{"formula": "PaAc2Cs2S6", "sg": "C2/m", "xc": "r²SCAN+rVV10 shifted to the HSE06 gap", "n(589 nm, E ⊥ ab)": 2.00, "refractive index nb at 589 nm": 2.21, "na(589 nm)": 2.23}
{"formula": "Ag2AuF8", "sg": "C2/m", "xc": "r2SCAN meta-GGA", "DOS at EF [per eV per atom]": 0.20}
{"formula": "GaAuSc4C2", "sg": "P-6m2", "xc": "r2SCAN meta-GGA", "ε2 at 0.5 eV excluding the intraband (Drude) term": 42, "ε2 at 0.75 eV excluding the intraband (Drude) term": 32, "ε2 at 1 eV excluding the intraband (Drude) term": 19, "ε2 at 1.25 eV excluding the intraband (Drude) term": 17, "ε2 at 1.5 eV excluding the intraband (Drude) term": 12, "ε2 at 2 eV excluding the intraband (Drude) term": 21}
{"formula": "C4H4CdN10", "sg": "Pbcn", "xc": "r²SCAN+rVV10", "theoretical VBM–CBM gap [eV]": 1.2}
{"formula": "C17H19IN2O", "sg": "P-1", "xc": "r²SCAN + spin-orbit coupling", "valence-band spin splitting Δv [meV]": 0.00, "valence-band spin-splitting coefficient α [eV Å]": 0.00, "spin-splitting energy ΔE (CB) [meV]": 0.00, "conduction band spin splitting parameter αc [eV Å]": 0.00}
{"formula": "HgNa2OBr2", "sg": "Cmcm", "xc": "r²SCAN+rVV10", "conduction-band effective mass [m0]": 0.57}
{"formula": "RuRh4Al5", "sg": "P4/mmm", "xc": "r2SCAN meta-GGA", "DOS at EF [per eV per atom]": 0.23}
{"formula": "Ba2CdAmO6", "sg": "Fm-3m", "xc": "r2SCAN meta-GGA", "size of the spin moment per americium atom with spin-orbit interaction included [μ_B]": 2.99}
{"formula": "indium(III) telluride", "sg": "Imm2", "xc": "HSE06 hybrid DFT", "theoretical Eg^dir [eV]": 0.97, "theoretical fundamental gap including spin–orbit effects [eV]": 0.85, "theoretical direct band gap with SOC [eV]": 0.85, "experiment": "In2Te3 (F-43m): smallest direct gap = 1.14 eV (298 K), band gap = 1.2 eV"}
{"formula": "Sn4Au3Ba2Ge", "sg": "P-4m2", "xc": "r2SCAN meta-GGA", "reflectance at a wavelength of 450 nm [%]": 54, "reflectance at a wavelength of 550 nm [%]": 55, "reflectance at a wavelength of 633 nm [%]": 55, "reflectance at a wavelength of 650 nm [%]": 56}
{"formula": "PdRh5Te8", "sg": "F-43m", "xc": "r2SCAN meta-GGA", "heat of formation [eV per atom]": -0.4}
{"formula": "NaPuCl6", "sg": "P-31m", "xc": "r²SCAN+rVV10", "effective hole mass parallel to the ab plane [m0]": 13, "mh* (∥ c) [m0]": 9.4}